Simulation summary

Crystal  System  Functional  Remark  Result
a shorted capacitor of polar (Pca21) Hf0.5Zr0.5O2 (111) between Ru(0001) electrodes  6 cation planes thick, ordered alloy, hcp Ru strained to fit the film, abrupt single-domain model, polarization counted from cubic fluorite, with 1/2 O removed and 1/2 F added for each outermost cation at its top interface, at the top electrode  r²SCAN+rVV10  this method missed its lab check; includes any change in the interface's bonding  change in the electron barrier on polarization switching (pointing away from the electrode minus toward it) -0.29 eV; change in the electron barrier on polarization switching (pointing away from the electrode minus toward it, scaled to a thick film) -0.26 eV; effective screening length -0.036 Å
a shorted capacitor of wurtzite Al0.67Sc0.33N (0001) between Pt(111) electrodes  8 cation planes thick, ordered alloy with zigzag chains of the rarer cation, fcc Pt strained to fit the film, abrupt single-domain model, with 1/3 N added for each outermost cation at its top interface, at the bottom electrode  PBEsol on r²SCAN+rVV10 geometries  the same calculation in r2SCAN+rVV10 missed its lab check; includes any change in the interface's bonding  change in the electron barrier on polarization switching (pointing away from the electrode minus toward it) -0.29 eV
shorted thin-film capacitor of wurtzite-structured Al0.67Sc0.33N(0001) with N-terminated VN(111) as top and bottom electrodes  thickness = 8 cation planes, lower-concentration cation in ordered zigzag chains, misfit strain applied to the rock-salt VN electrodes, abrupt interfaces and a single domain assumed  PBEsol on r²SCAN+rVV10 geometries  the same calculation in r2SCAN+rVV10 missed its lab check; an electrode reconstructed; sensitive to spin; includes any change in the interface's bonding  change in the electron barrier on polarization switching (pointing away from the electrode minus toward it) 0.04 eV
tetragonal KNbO3(001) thin film (space group P4mm) with platinum (001) top and bottom electrodes shorted together  17 cation planes thick, ending in KO, fcc Pt strained to fit the film, abrupt single-domain model  TASK on r²SCAN+rVV10 geometries  the same calculation in r2SCAN+rVV10 missed its lab check; includes any change in the interface's bonding  change in the electron barrier on polarization switching (pointing away from the electrode minus toward it) 0.94 eV
a shorted capacitor of polar (Pca21) ZrO2 (001) between Mo-ended MoN(0001) electrodes  8 cation planes thick, NiAs-type MoN strained to fit the film, abrupt single-domain model, polarization counted from cubic fluorite  r²SCAN+rVV10  this method missed its lab check; the electrode is strained by up to 7.6%; includes any change in the interface's bonding  change in the electron barrier on polarization switching (pointing away from the electrode minus toward it) -0.71 eV; change in the electron barrier on polarization switching (pointing away from the electrode minus toward it, scaled to a thick film) -0.58 eV; effective screening length -0.048 Å
short-circuited CoSi2(001)/Hf0.5Zr0.5O2(001)/CoSi2(001) capacitor with a ferroelectric Pca2_1 film and Si-terminated electrodes  abrupt-interface monodomain model, ordered alloy, film thickness of 10 cation sheets, CoSi2 in the fluorite structure epitaxially strained to the film, P vs. cubic fluorite  PBEsol on r²SCAN+rVV10 geometries  the same calculation in r2SCAN+rVV10 missed its lab check; the electrode is strained by up to 5.1%; includes any change in the interface's bonding  change in the electron barrier on polarization switching (pointing away from the electrode minus toward it) 0.03 eV
a shorted capacitor of tetragonal (P4mm) KNbO3 (001) between TiN(001) electrodes  17 cation planes thick, ending in NbO2, rock-salt TiN strained to fit the film, abrupt single-domain model  PBEsol on r²SCAN+rVV10 geometries  the same calculation in r2SCAN+rVV10 missed its lab check; the electrode is strained by up to 6.0%; sensitive to the k-mesh; carriers spilled into the film in r2SCAN+rVV10, so barriers and fields reflect a pinned band edge, not the interface; includes any change in the interface's bonding  change in the electron barrier on polarization switching (pointing away from the electrode minus toward it) 0.02 eV
shorted thin-film capacitor of wurtzite-structured Al0.75Y0.25N(0001) with N-terminated NbN(111) as top and bottom electrodes  thickness = 8 cation planes, lower-concentration cation in ordered zigzag chains, misfit strain applied to the rock-salt NbN electrodes, abrupt interfaces and a single domain assumed  RPBE on r²SCAN+rVV10 geometries  the same calculation in r2SCAN+rVV10 missed its lab check; the electrode is strained by up to 7.4%; an electrode reconstructed; includes any change in the interface's bonding  change in the electron barrier on polarization switching (pointing away from the electrode minus toward it) 0.30 eV
short-circuited metal-insulator-metal stack (metal: Al(001), insulator: wurtzite AlN(0001))  film thickness 8 cation planes, face-centered cubic aluminum strained in-plane to match the film, atomically sharp interfaces, single-domain state  LDA on r²SCAN+rVV10 geometries  the same calculation in r2SCAN+rVV10 missed its lab check; an electrode reconstructed; includes any change in the interface's bonding  change in the electron barrier on polarization switching (pointing away from the electrode minus toward it) 0.00 eV
a shorted capacitor of polar (Pca21) Hf0.5Zr0.5O2 (001) between RhAl(110) electrodes  8 cation planes thick, ordered alloy, CsCl-type RhAl strained to fit the film, abrupt single-domain model, polarization counted from cubic fluorite  RPBE on r²SCAN+rVV10 geometries  the same calculation in r2SCAN+rVV10 missed its lab check; includes any change in the interface's bonding  change in the electron barrier on polarization switching (pointing away from the electrode minus toward it) -0.38 eV
short-circuited W(110)/Pca2_1-Hf0.5Zr0.5O2(001)/W(110) heterostructure  8 cation planes thick, ordered alloy, bcc W strained to fit the film, abrupt single-domain model, polarization counted from cubic fluorite, with 1/2 O added and 1/2 H added for each outermost cation at its top interface, at the bottom electrode  PBEsol on r²SCAN+rVV10 geometries  the same calculation in r2SCAN+rVV10 missed its lab check; includes any change in the interface's bonding  change in the electron barrier on polarization switching (pointing away from the electrode minus toward it) -0.30 eV
shorted thin-film capacitor of wurtzite-structured AlN(0001) with Ti-terminated TiN(111) as top and bottom electrodes  10 cation layers thick, rock-salt TiN strained to match the film, abrupt interfaces, single domain  PBEsol on r²SCAN+rVV10 geometries  the same calculation in r2SCAN+rVV10 missed its lab check; sensitive to spin; includes any change in the interface's bonding  change in the electron barrier on polarization switching (pointing away from the electrode minus toward it) -0.31 eV
short-circuited metal-insulator-metal stack (metal: Al(111), insulator: wurtzite Al0.67Sc0.33N(0001))  8 cation planes thick, ordered alloy with zigzag chains of the rarer cation, fcc Al strained to fit the film, abrupt single-domain model, with 1/3 H added for each outermost cation at its top interface, at the bottom electrode  RPBE on r²SCAN+rVV10 geometries  the same calculation in r2SCAN+rVV10 missed its lab check; an electrode reconstructed; includes any change in the interface's bonding  change in the electron barrier on polarization switching (pointing away from the electrode minus toward it) -0.31 eV
tetragonal PbTiO3(001) thin film (space group P4mm) with platinum (001) top and bottom electrodes shorted together  t_FE = 17 cation layers, PbO-terminated, film strain ε_xx = ε_yy = -3%, FCC Pt strained to the FE lattice, sharp interfaces, single domain  LDA on r²SCAN+rVV10 geometries  the same calculation in r2SCAN+rVV10 missed its lab check; a band edge may be pinned at the Fermi level; includes any change in the interface's bonding  change in the electron barrier on polarization switching (pointing away from the electrode minus toward it) 0.74 eV
short-circuited Pd(111)/Pca2_1-HfO2(001)/Pd(111) heterostructure  8 cation layers, mismatch taken up by straining the fcc Pd, abrupt interfaces, no domain walls, P = 0 taken at cubic fluorite  spin-polarized r²SCAN+rVV10 on geometries relaxed without spin  the same calculation in r2SCAN+rVV10 missed its lab check; the electrode is strained by up to 5.3%; an electrode reconstructed; includes any change in the interface's bonding  change in the electron barrier on polarization switching (pointing away from the electrode minus toward it) -0.48 eV
a shorted capacitor of tetragonal (P4mm) PbTiO3 (001) between RuO2-ended SrRuO3(001) electrodes  17 cation planes thick, ending in PbO, at -2% biaxial strain, cubic perovskite SrRuO3 strained to fit the film, abrupt single-domain model  TASK on r²SCAN+rVV10 geometries  the same calculation in r2SCAN+rVV10 missed its lab check; sensitive to spin; carriers spilled into the film in r2SCAN+rVV10, so barriers and fields reflect a pinned band edge, not the interface; includes any change in the interface's bonding  change in the electron barrier on polarization switching (pointing away from the electrode minus toward it) 2.14 eV
tetragonal-phase (P4mm) KNbO3(001) with SrO-terminated SrMoO3(001) top and bottom contacts shorted together  t_FE = 17 cation layers, NbO2-terminated, cubic perovskite SrMoO3 strained to the FE lattice, sharp interfaces, single domain  spin-polarized r²SCAN+rVV10 on geometries relaxed without spin  the same calculation in r2SCAN+rVV10 missed its lab check; sensitive to the k-mesh; carriers spilled into the film in r2SCAN+rVV10, so barriers and fields reflect a pinned band edge, not the interface; rough, as the potential in the film isn't linear; includes any change in the interface's bonding  change in the electron barrier on polarization switching (pointing away from the electrode minus toward it) -0.03 eV
zero-bias junction of FE Hf0.5Zr0.5O2(001) (Pca2_1) with Nb-terminated NbN(111) on both sides  d = 8 cation planes, ordered cation sublattice, B1-phase NbN strained to be commensurate with the film, one domain, abrupt junctions, P referred to the cubic fluorite parent phase  LDA on r²SCAN+rVV10 geometries  the same calculation in r2SCAN+rVV10 missed its lab check; an electrode reconstructed; a band edge may be pinned at the Fermi level; includes any change in the interface's bonding  change in the electron barrier on polarization switching (pointing away from the electrode minus toward it) 0.47 eV
IrAl(110)/wz-AlN(0001)/IrAl(110) stack in short circuit  film thickness 8 cation planes, CsCl-structured IrAl strained in-plane to match the film, atomically sharp interfaces, single-domain state  PBEsol on r²SCAN+rVV10 geometries  the same calculation in r2SCAN+rVV10 missed its lab check; the electrode is strained by up to 5.8%; sensitive to the k-mesh; includes any change in the interface's bonding  change in the electron barrier on polarization switching (pointing away from the electrode minus toward it) -0.01 eV
RhAl(001)/PbTiO3(001)/RhAl(001) capacitor (P4mm film, Rh-terminated electrodes) under short-circuit boundary conditions  16 cation planes thick, ending in TiO2 below and PbO above, CsCl-type RhAl strained to fit the film, abrupt single-domain model, at the top electrode  TASK on r²SCAN+rVV10 geometries  the same calculation in r2SCAN+rVV10 missed its lab check; the electrode is strained by up to 7.8%; carriers spilled into the film in r2SCAN+rVV10, so barriers and fields reflect a pinned band edge, not the interface; includes any change in the interface's bonding  change in the electron barrier on polarization switching (pointing away from the electrode minus toward it) 0.17 eV
Pca2_1-phase Hf0.5Zr0.5O2(001) slab between two TaN(001) contacts held at the same potential  d = 8 cation planes, ordered cation sublattice, B1-phase TaN strained to be commensurate with the film, one domain, abrupt junctions, P referred to the cubic fluorite parent phase  LDA on r²SCAN+rVV10 geometries  the same calculation in r2SCAN+rVV10 missed its lab check; the electrode is strained by up to 6.9%; includes any change in the interface's bonding  change in the electron barrier on polarization switching (pointing away from the electrode minus toward it) 0.28 eV
shorted thin-film capacitor of wurtzite-structured Al0.67Sc0.33N(0001) with Ti-terminated TiN(111) as top and bottom electrodes  8 cation planes thick, ordered alloy with zigzag chains of the rarer cation, rock-salt TiN strained to fit the film, abrupt single-domain model, with 1/3 N removed for each outermost cation at its top interface, at the top electrode  PBEsol with a finer k-mesh on r²SCAN+rVV10 geometries  the same calculation in r2SCAN+rVV10 missed its lab check; the electrode is strained by up to 5.6%; a band edge may be pinned at the Fermi level; includes any change in the interface's bonding  change in the electron barrier on polarization switching (pointing away from the electrode minus toward it) -0.15 eV
short-circuited metal-insulator-metal stack (metal: Pt(111), insulator: wurtzite AlN(0001))  film thickness 10 cation planes, face-centered cubic platinum strained in-plane to match the film, atomically sharp interfaces, single-domain state  LDA on r²SCAN+rVV10 geometries  the same calculation in r2SCAN+rVV10 missed its lab check; an electrode reconstructed; includes any change in the interface's bonding  change in the electron barrier on polarization switching (pointing away from the electrode minus toward it) 0.01 eV
short-circuited metal-insulator-metal stack (metal: Ag(111), insulator: wurtzite GaN(0001))  film thickness 8 cation planes, face-centered cubic silver strained in-plane to match the film, atomically sharp interfaces, single-domain state  r²SCAN+rVV10  this method missed its lab check; includes any change in the interface's bonding  change in the electron barrier on polarization switching (pointing away from the electrode minus toward it) 0.87 eV; change in the electron barrier on polarization switching (pointing away from the electrode minus toward it, scaled to a thick film) 0.90 eV; effective screening length 0.030 Å
tetragonal KNbO3(001) thin film (space group P4mm) with rhodium (001) top and bottom electrodes shorted together  17 cation planes thick, ending in NbO2, fcc Rh strained to fit the film, abrupt single-domain model  TASK on r²SCAN+rVV10 geometries  the same calculation in r2SCAN+rVV10 missed its lab check; sensitive to the k-mesh; carriers spilled into the film in r2SCAN+rVV10, so barriers and fields reflect a pinned band edge, not the interface; includes any change in the interface's bonding  change in the electron barrier on polarization switching (pointing away from the electrode minus toward it) 0.79 eV
short-circuited metal-insulator-metal stack (metal: Rh(111), insulator: wurtzite Al0.67Sc0.33N(0001))  8 cation layers thick, ordered alloy with minority cations in zigzag chains, fcc Rh strained to match the film, abrupt interfaces, single domain  TASK on r²SCAN+rVV10 geometries  the same calculation in r2SCAN+rVV10 missed its lab check; includes any change in the interface's bonding  change in the electron barrier on polarization switching (pointing away from the electrode minus toward it) -0.07 eV
tetragonal-phase (P4mm) PbZr0.5Ti0.5O3(001) with VO2-terminated SrVO3(001) top and bottom contacts shorted together  17 cation planes thick, ending in PbO, ordered alloy, cubic perovskite SrVO3 strained to fit the film, abrupt single-domain model  PBEsol with a finer k-mesh on r²SCAN+rVV10 geometries  the same calculation in r2SCAN+rVV10 missed its lab check; sensitive to spin; a band edge is near the Fermi level in r2SCAN+rVV10, so carriers may spill into the film; includes any change in the interface's bonding  change in the electron barrier on polarization switching (pointing away from the electrode minus toward it) 1.08 eV
tetragonal-phase (P4mm) BaTiO3(001) with RuO2-terminated SrRuO3(001) top and bottom contacts shorted together  17 cation planes thick, ending in BaO, cubic perovskite SrRuO3 strained to fit the film, abrupt single-domain model, with Sr in place of all the outermost cations at its top interface, at the bottom electrode  PBEsol on r²SCAN+rVV10 geometries  the same calculation in r2SCAN+rVV10 missed its lab check; sensitive to spin; a band edge may be pinned at the Fermi level; includes any change in the interface's bonding  change in the electron barrier on polarization switching (pointing away from the electrode minus toward it) 0.67 eV
a shorted capacitor of polar (Pca21) Hf0.5Zr0.5O2 (001) between N-ended VN(111) electrodes  8 cation planes thick, ordered alloy, rock-salt VN strained to fit the film, abrupt single-domain model, polarization counted from cubic fluorite  PBEsol on r²SCAN+rVV10 geometries  the same calculation in r2SCAN+rVV10 missed its lab check; an electrode reconstructed; sensitive to spin; includes any change in the interface's bonding  change in the electron barrier on polarization switching (pointing away from the electrode minus toward it) -0.96 eV
zero-bias junction of FE Hf0.5Zr0.5O2(001) (Pca2_1) with O-terminated RuO2(100) on both sides  8 cation planes thick, ordered alloy, rutile RuO2 strained to fit the film, abrupt single-domain model, polarization counted from cubic fluorite  TASK on r²SCAN+rVV10 geometries  the same calculation in r2SCAN+rVV10 missed its lab check; sensitive to spin; includes any change in the interface's bonding  change in the electron barrier on polarization switching (pointing away from the electrode minus toward it) 1.75 eV
a shorted capacitor of polar (Pca21) Hf0.5Zr0.5O2 (001) between Ti-ended TiN(111) electrodes  8 cation planes thick, ordered alloy, rock-salt TiN strained to fit the film, abrupt single-domain model, polarization counted from cubic fluorite, with 1/2 O added for each outermost cation at its top interface, at the top electrode  PBEsol with a finer k-mesh on r²SCAN+rVV10 geometries  the same calculation in r2SCAN+rVV10 missed its lab check; includes any change in the interface's bonding  change in the electron barrier on polarization switching (pointing away from the electrode minus toward it) 0.17 eV
a shorted capacitor of polar (Pca21) ZrO2 (001) between Mo(110) electrodes  6 cation planes thick, bcc Mo strained to fit the film, abrupt single-domain model, polarization counted from cubic fluorite  LDA on r²SCAN+rVV10 geometries  the same calculation in r2SCAN+rVV10 missed its lab check; the film is so thin that its interfaces distort its middle; includes any change in the interface's bonding  change in the electron barrier on polarization switching (pointing away from the electrode minus toward it) 0.11 eV